Simulation summary

When the gas-phase dissociation W(NH2)3⁺ → W(NH2)2⁺ + NH2 is calculated with ωB97M-V//ωB97X-D3(BJ) (remark: not checked against measurements; a ground state's spin is unsure), the reaction energy for dissociation at 0 K is 4.41 eV.
We ran DFT-HSE06 on Al on N's site in a stack of amorphous SiO2 between TiN(001) electrodes with 1.7 more O per nm² (2.0 Å from the electrode's outer plane at interface 1, at a site bonded to 5 Ti, 8.6×10¹³ per cm²) (remark: one site in one model; the defect moves or rebonds away from this site; a hybrid's energy for a metal is a doubtful reference; not checked against measurements) and found that its formation energy at the electrode's Fermi level (against fcc Al and N2 molecules) is 2.46 eV.
We ran RPBE//rev-vdW-DF2 on CH3NCH2* → CH3NCH* + H* on Rh(111) (remark: not checked against measurements) and found that its reaction energy for separately adsorbed reactants and products is -0.23 eV.
When Si-site Ir in beta-Si3N4 in P6_3/m, No. 176 (in its lowest form at each charge) is calculated with DD-r2SCAN (remark: the spin is unsure; not checked against measurements), the ε(-/0) − Ev is 3.25 eV, the pressure coefficient of ε(0/-1) − EV is 16 meV/GPa and the shift per unit pressure of the (0/-1) trap depth measured from the conduction band edge, EC − ET is -2 meV/GPa.
We ran ωB97M-V/SMD//B3LYP-D4 on the first transition state in the aqueous cleavage of the Si-N bond of SiF3-NHSiH3 (a cluster model of silicon nitride) by H3PO4 with H3O⁺ (3 further explicit waters, etchant at 1 mol/L, its parts already together, associative path; at this point: Si-O forms) and found that its Wiberg bond index (WBI) for the Si-N bond to the departing group is 0.86, its IAO net charge q(Si) of the central atom is 2.01 e, its IAO partial charge of the leaving nitrogen atom is -1.20 e and its Wiberg index of the developing Si···O bond is 0.22.
When an In atom (bonded to 6 O; 3.09 Å from the defect) at an O vacancy holding one H (charge -1; as H on metal; the missing O was bonded to 3 In and 1 Zn; nearest metals Zn at 1.6 Å, In at 1.9 Å, In at 2.4 Å, In at 2.4 Å and Ga at 3.5 Å) in amorphous InGaZnO4 is calculated with LAK on r2SCAN geometries (remark: such values missed their lab check, which had only other elements; a learned potential made the glass; metals trap two of the electrons, and in HSE06 such forms are almost never as stable as charge +1), the ¹¹⁵In nuclear quadrupole coupling constant (C_Q) is 276 MHz.
When an In atom (bonded to 5 O at 2.05 to 2.34 Å) in amorphous multicomponent oxide with In, Ga and Zn cations in a mole ratio of 3:1:2 (defect-free, quenched sample 5) is calculated with DFT-r2SCAN (remark: such values missed their lab check, which had only other elements; a learned potential made the glass), the ¹¹⁵In nuclear quadrupole coupling constant (C_Q) is -139 MHz and the electric field gradient asymmetry parameter is 0.77.
When dissociative electron ionisation of an isolated SiF3(OCH2CF3) molecule giving neutral SiF2(OCH2CF3), F⁺ and 2 outgoing electrons is calculated with PBE0-D3(BJ)//ωB97X-D3(BJ) (remark: not checked against measurements), the thermodynamic threshold (T = 0 K) is 24.15 eV.